K3Ac2InS6 (C2/m, monoclinic)
functional: r2SCAN+rVV10
V/N: 28.4 Å^3/atom

Sc6RuIn3 (P21/m, monoclinic)
functional: r²SCAN
V/N: 21.6 Å^3/atom

CuMn(SeO4)2 (C2/m, monoclinic)
functional: r2SCAN+U
V/N: 12.3 Å^3/atom

LaRuSi3 (I4mm)
functional: r²SCAN
V/N: 18.1 Å^3/atom